Calculations on the (110) surface of LaYAgZn (P4mm) (7.7 Å thin film) with WC yield a WF of 2.55 eV.
With DFT-r2SCAN, we obtain for La2Pt4NiGa3 (C222) a cell length a of 5.894 Å, a lattice parameter b of 5.910 Å and a cell length c of 10.86 Å.
With HSE12s, we obtain for the (11-20) surface of BaSrPtGe (R3m) (11.0 Å thin film) a DOS within ~0.2 eV of EF of 0.709 states/eV per atom.
Calculations on SnGe3C (Cm) with DFT-r2SCAN yield a mean Ge NN distance of 2.227 Å.